Calculated properties

Calculations on electrons in MoSeS (P-3m1) with r²SCAN + SOC (remark: The undoped crystal's own electrons and holes change the coefficient by 10 μV/K or more up to 10¹⁹ per cm³ at 900 K, and the second set's often at heavier doping and lower temperature too. Those values hang on the gap, and on giving electrons and holes the same relaxation time. r2SCAN usually makes a gap too narrow. HSE06 gives these bands a gap of 1.26 eV) yield a 300 K Seebeck coefficient when doped to 1e+18 carriers per cubic centimeter of -597 uV/K, a 300 K Seebeck coefficient when doped to 1e+19 carriers per cubic centimeter of -400 uV/K, a 300 K Seebeck coefficient when doped to 1e+20 carriers per cubic centimeter of -212 uV/K and a 300 K Seebeck coefficient when doped to 1e+21 carriers per cubic centimeter of -85 uV/K.

Calculations on holes in La3NS3 (Pnma) with r²SCAN + SOC yield a 300 K Seebeck coefficient when doped to 1e+18 carriers per cubic centimeter of 635 uV/K, a 300 K Seebeck coefficient when doped to 1e+19 carriers per cubic centimeter of 436 uV/K, a 300 K Seebeck coefficient when doped to 1e+20 carriers per cubic centimeter of 240 uV/K and a 300 K Seebeck coefficient when doped to 1e+21 carriers per cubic centimeter of 80 uV/K.

Calculations on mobile electrons in Ba$_5$P$_2$O$_2$ (Ima2, no. 46) with HSE06 + SOC yield a 300 K Seebeck coefficient when doped to 1e+18 carriers per cubic centimeter of -361 uV/K, a 300 K Seebeck coefficient when doped to 1e+19 carriers per cubic centimeter of -178 uV/K, a 300 K Seebeck coefficient when doped to 1e+20 carriers per cubic centimeter of -66 uV/K and a 300 K Seebeck coefficient when doped to 1e+21 carriers per cubic centimeter of -28 uV/K.

Calculations on electrons in CuAlBr4 (P-42c) with HSE06 + SOC yield a 300 K Seebeck coefficient when doped to 1e+18 carriers per cubic centimeter of -350 uV/K, a 300 K Seebeck coefficient when doped to 1e+19 carriers per cubic centimeter of -165 uV/K and a 300 K Seebeck coefficient when doped to 1e+20 carriers per cubic centimeter of -46 uV/K.